DFT results

According to HSE06-D3(BJ)//r²SCAN+rVV10, a neutral In atom on Ge's site in bare Ge(001)-(2×1) surface, biaxial strain −3.0% (surface cell area 1.20 nm²) (remark: r2SCAN+rVV10 missed its lab check; includes a rearrangement of the surface) has a layer-9-to-layer-3 segregation energy, beneath-dimer-row position, negative values favour segregation of -0.35 eV.